DFT results

Task: estimate the r²SCAN result for the (110) surface of zinc cyanamide (ZnCN2) (I-42d) (12.4 Å film).
Answer: ionization potential 6.31 eV

Task: estimate the optB86b-vdW result for the (010) surface of aluminum oxide (Al2O3) (C2/c) (11.5 Å film).
Answer: ionization potential 7.21 eV

Q: What does HSE06 give for the (010) surface of Li2O (Pnma) (6.2 Å film)?
A: The ionization potential is 4.73 eV.

Task: estimate the HSE06 result for the (010) surface of LaMoO4 (C2/c) (5.7 Å film).
Answer: ionization potential 4.40 eV

Q: What does r²SCAN give for the (110) surface of Cd2Mn3O8 (C2/m) (15.1 Å film) (remark: not the ground state)?
A: The ionization potential is 5.87 eV.

Q: What does WC give for the (11-20) surface of KVSe2 (P63/mmc) (5.2 Å film) (remark: doubtful: the cells may differ in a second way, such as a distortion that only some of them made, so their differences needn't come from the stated change)?
A: The ionization potential is 3.52 eV.

Q: What does BEEF-vdW give for the (100) surface of MgHg4Se5 (I-4m2) (8.7 Å film)?
A: The ionization potential is 5.71 eV.

Task: estimate the r2SCAN+rVV10 result for the (100) surface of Pb3Sn2Se5 (Immm) (8.5 Å film).
Answer: ionization potential 4.61 eV

Task: estimate the HSE03 result for a sheet of AsSe2 (C2) (2 layers) (remark: doubtful).
Answer: ionization potential 5.57 eV

Task: estimate the HSE06 result for the (110) surface of Mg2CdN2 (I4/mmm) (6.6 Å film).
Answer: ionization potential 4.73 eV

Q: What does r2SCAN+rVV10 give for an isolated sheet of VNICl3 (P-1) (2 layers)?
A: The ionization potential is 6.78 eV.

Q: What does GGA-PBEsol give for the (110) surface of ordered HgSe0.5Te0.5 (Pmn21) (12.0 Å film) (remark: doubtful: the cells may differ in a second way, such as a distortion that only some of them made, so their differences needn't come from the stated change)?
A: The ionization potential is 5.23 eV.